Compound; Symmetry; Functional; Result
Sc₂GeTe; No. 160; DFT (PBEsol); "direction-averaged ρλ 37.29 10⁻¹⁶ Ω m²; ρ0λ within the basal plane 41.04 10⁻¹⁶ Ω m²; c-axis resistivity–mean free path product 31.52 10⁻¹⁶ Ω m²; Hill-averaged Poisson ratio 0.291; longitudinal wave velocity of the polycrystalline aggregate 4.759 km s⁻¹; vt (polycrystal) 2.585 km s⁻¹"
TaHfWMo; P4mm; DFT (PBEsol); "direction-averaged ρλ 5.276 10⁻¹⁶ Ω m²; ρ0λ within the basal plane 5.124 10⁻¹⁶ Ω m²; c-axis resistivity–mean free path product 5.608 10⁻¹⁶ Ω m²; Hill-averaged Poisson ratio 0.384; longitudinal wave velocity of the polycrystalline aggregate 4.225 km s⁻¹; vt (polycrystal) 1.831 km s⁻¹"
Mg₂HfIn; No. 123; DFT (PBEsol); "direction-averaged ρλ 17.18 10⁻¹⁶ Ω m²; ρ0λ within the basal plane 17.20 10⁻¹⁶ Ω m²; c-axis resistivity–mean free path product 17.16 10⁻¹⁶ Ω m²; Hill-averaged Poisson ratio 0.234; longitudinal wave velocity of the polycrystalline aggregate 4.435 km s⁻¹; vt (polycrystal) 2.612 km s⁻¹"
Ba₂AgSi; No. 160; DFT (PBEsol); "direction-averaged ρλ 45.02 10⁻¹⁶ Ω m²; ρ0λ within the basal plane 35.23 10⁻¹⁶ Ω m²; c-axis resistivity–mean free path product 101.4 10⁻¹⁶ Ω m²; Hill-averaged Poisson ratio 0.288"
TiNbSb; No. 107; DFT (PBEsol); "direction-averaged ρλ 14.60 10⁻¹⁶ Ω m²; ρ0λ within the basal plane 16.31 10⁻¹⁶ Ω m²; c-axis resistivity–mean free path product 12.07 10⁻¹⁶ Ω m²; Hill-averaged Poisson ratio 0.269; longitudinal wave velocity of the polycrystalline aggregate 5.696 km s⁻¹; vt (polycrystal) 3.204 km s⁻¹"
TiNbC; No. 160; DFT (PBEsol); "direction-averaged ρλ 10.05 10⁻¹⁶ Ω m²; ρ0λ within the basal plane 11.29 10⁻¹⁶ Ω m²; c-axis resistivity–mean free path product 8.237 10⁻¹⁶ Ω m²; Hill-averaged Poisson ratio 0.416"
PdAuCu; No. 107; DFT (PBEsol); "direction-averaged ρλ 9.610 10⁻¹⁶ Ω m²; ρ0λ within the basal plane 9.013 10⁻¹⁶ Ω m²; c-axis resistivity–mean free path product 11.08 10⁻¹⁶ Ω m²; Hill-averaged Poisson ratio 0.390; longitudinal wave velocity of the polycrystalline aggregate 4.122 km s⁻¹; vt (polycrystal) 1.753 km s⁻¹"
WVN; No. 156; DFT (PBEsol); "direction-averaged ρλ 5.704 10⁻¹⁶ Ω m²; ρ0λ within the basal plane 6.044 10⁻¹⁶ Ω m²; c-axis resistivity–mean free path product 5.126 10⁻¹⁶ Ω m²; Hill-averaged Poisson ratio 0.321; longitudinal wave velocity of the polycrystalline aggregate 6.141 km s⁻¹; vt (polycrystal) 3.151 km s⁻¹"